Calculated properties

SevenNet-l3i5 (machine-learned potential) run on trigonal TaV3Zr4C4N4 [P3m1, #156] finished: bulk modulus = 245 GPa
r²SCAN run on In4Al2B2Sb3As5 [Amm2] finished: volumetric mass density = 5.281 g/cm^3, nearest-neighbor distance averaged over all atoms = 2.381 angstrom, a = 8.152 angstrom, cell length b = 8.218 angstrom, c-axis length = 11.96 angstrom, mean nearest-neighbour (NN) separation for antimony = 2.470 angstrom
PBE+D3 run on orthorhombic strontium diiodide [Pnma, #62], (100) face, 6.3 Å film (remark: doubtful: it includes the strain energy of another functional's geometry) finished: E_surf = 0.15 J/m²
LAK run on orthorhombic Ga2SeS [Pmn2_1, #31], (110) face, 10.4 Å film finished: E_vac − E_CBM = 3.96 eV
GGA-PBEsol run on tetragonal Cu2TlSe2 [I4/mmm, #139], (100) face, 3.8 Å film finished: density of electronic states g(E) within roughly 0.2 eV on either side of the Fermi level = 0.318 states/eV per atom
GGA-PBEsol run on orthorhombic TiVGe2 [Imm2, #44], (100) face, 9.5 Å film finished: nearest-neighbor distance averaged over all atoms = 2.531 angstrom, distance between the top and bottom atomic planes of the slab = 7.980 angstrom, min. internuclear distance = 2.472 angstrom
PBE+D4 run on AgHF2 [R-3m], (10-10) surface, 7.8 Å film finished: calculated electronic band gap = 0.72 eV
LDA run on Rb2Mg2SbBi [P4mm], neutral Bi vacancy, 24-atom cell, from the pure elements (remark: doubtful) finished: defect formation enthalpy ΔHf = 2.98 eV